Simulation summary

Sc₇Rh₂Se₂ (space group Imm2, no. 44) by r²SCAN+rVV10 → shear modulus 42 GPa, Young's modulus 110 GPa
Co₃InN (space group Pm-3m, no. 221) by r2SCAN → bulk modulus 214 GPa
Ni₄GeB (space group P2₁/m, no. 11), (2 0 1) surface plane, non-spin-polarized by r2SCAN → work function 4.74 eV
La₂Au₂Cd (space group P4/mbm, no. 127), (2 0 1) surface plane by r2SCAN → work function 3.06 eV
TaB (space group Cmcm), (041) surface by r2SCAN → work function 4.65 eV; vs measured: TaB (Cmcm): work function = 2.9 eV
BaAl₄Se₇ (space group Pc, no. 7), (0 1 2) surface plane by r2SCAN → surface energy 0.43 J/m²
Ca₂Ir₂Ge (space group Immm, no. 71) by derived from r²SCAN and from the RPA on formation and cohesion (on r²SCAN's orbitals) → excess of the RPA's formation energy over the functional's 0.11 eV per atom
La4In (space group I4/m) by r2SCAN → volume 33.3 Å³ per atom
Sc₂TiO₅ (space group Cmc2₁, no. 36) by evGW0 from r²SCAN → least direct gap by evGW0 6.07 eV
Al₃BC₃ (space group P6₃/mmc, no. 194) by r2SCAN → theoretical band gap 2.14 eV
NaCl-type barium sulfide, (1 0 0) surface plane by r2SCAN → ionization energy 4.41 eV; vs measured: BaS (cubic, Fm-3m): ionisation energy = 4.9 eV (298 K, photoelectric threshold)
Fe13Ge3 (space group Pm-3m) by r²SCAN, harmonic → lowest optical phonon at Γ (negative if imaginary) by r2SCAN 93 cm⁻¹, highest phonon at Γ without the LO shift by r2SCAN 302 cm⁻¹, lowest phonon among the waves that double the cell (negative if imaginary) by r2SCAN 47 cm⁻¹, most imaginary phonon (negative, or 0 if there is none) by r2SCAN 0 cm⁻¹, top of the phonon spectrum by r2SCAN 302 cm⁻¹, mean phonon frequency by r2SCAN 200 cm⁻¹
NaGeSbTe₃ (space group P3m1, no. 156) by r²SCAN+rVV10 → formation energy -0.36 eV per atom
Fe₁₀AlB₃ (space group Fm-3m, no. 225), (1 1 0) surface plane by r2SCAN → surface energy 2.39 J/m²
CeFeCo (space group Imma, no. 74) by r2SCAN → volume 15.9 Å³ per atom
TlCr₃S₅ (space group C2/m, no. 12) by r2SCAN (remark: the magnetic order is undecided) → magnetic moment 0.00 μB per atom